DFT results

Formula & Symmetry & Method & Result \\
\hline
monoclinic HgAc2IO8 & C2/m, monoclinic & hybrid DFT (HSE06) & computed band gap E_g 0.00 eV \\
rhombohedral Au4Sc3Y & R-3m, rhombohedral & DFT (r2SCAN) & bare conduction-electron plasma energy E_p 4.19 eV; minimum unscreened ħω_p over polarizations 4.10 eV; lowest-energy plasmon 11.96 eV; −ε′/ε″ (633 nm) 0.54; fraction of incident sunlight absorbed by an opaque specimen 41 %; light transmittance τ_v of a 10 nm layer 56 % \\
orthorhombic NpNa2CsO5 & Immm, orthorhombic & DFT (r2SCAN) & principal EFG component V_zz at the Cs site 14.1 ×10²¹ V/m²; η_Q(Cs) 0.58; magnitude of e²qQ/h at the Cs site 1.17 MHz; max. NQR freq. (Cs) 0.242 MHz; principal EFG component V_zz at the Na site 1.31 ×10²¹ V/m²; η_Q(Na) 0.41 \\
orthorhombic Al5CuCoLa & Imm2, orthorhombic & DFT (r2SCAN) & small-sphere absorption in water over the 400–700 nm range 13 μm²/μm³; small-sphere absorption in water over the 700–1350 nm range 5.6 μm²/μm³ \\
hexagonal Sn2Cu4Zr3 & P-62m, hexagonal & DFT (r2SCAN) & computed band-gap energy (incl. SOC) 0.00 eV \\
triclinic C16H14N2O & P-1, triclinic & r2SCAN+rVV10 & nearest-neighbour H–N distance 1.02 angstrom; nearest-neighbour C–H distance 1.08 angstrom; nearest-neighbour C–O distance 1.22 angstrom; nearest-neighbour C–N distance 1.37 angstrom; distance between nearest carbon atoms 1.38 angstrom \\
orthorhombic AgLi2BrCl2 & Cmc21, orthorhombic & r2SCAN with spin–orbit coupling & valence-band spin splitting 8 meV; spin splitting Δ_CB 0.00 meV \\
tetragonal Sc5GeBi4 & I4/m, tetragonal & r2SCAN+rVV10 & ΔH_f -0.81 eV atom⁻¹ \\
monoclinic Bi4In2CaBa2 & C2/m, monoclinic & r2SCAN+rVV10 & mean imaginary part of the interband dielectric function from 800 to 2500 nm 8.6 \\
trigonal PtCuRbCl6 & P312, trigonal & r2SCAN+rVV10 & ab-plane effective electron mass 6.7 m_0; electron m* (∥ c) 7.5 m_0 \\
monoclinic Cu3RbF6 & C2, monoclinic & DFT (r2SCAN) & magnetic moment per atom 0.20 μB per atom \\
monoclinic SnLa4PS2 & P2/m, monoclinic & r2SCAN+rVV10 & real part of the relative permittivity at 633 nm 4.8; absorptive part ε_2 of the complex permittivity for 633 nm light 7.2 \\
bcc Na & - & DFT (r2SCAN) & ε″ (interband, 0.5 eV) 0.00; ε″ (interband, 0.75 eV) 0.00; ε″ (interband, 1 eV) 0.00; ε″ (interband, 1.25 eV) 0.00; ε″ (interband, 1.5 eV) 0.00; ε″ (interband, 2 eV) 0.01 \\
tetragonal Al12La & I4/mmm, tetragonal & DFT (r2SCAN) & shear modulus 35.4 GPa; E 93.1 GPa; Poisson's ratio (μ) 0.31; calculated density 3.33 g/cm^3; bulk modulus 83.1 GPa; universal elastic anisotropy index 0.38 \\
triclinic TcHg2F6 & P-1, triclinic & DFT (r2SCAN) & cell volume per atom 16.2 A^3/atom \\
KPuS2 & R-3m & r2SCAN+rVV10 & effective valence band density of states (300 K) 1.2e+19 cm^-3; splitting between the top valence band and the next same-spin band 0.52 eV; energy distance to the opposite-spin VBM 2.13 eV \\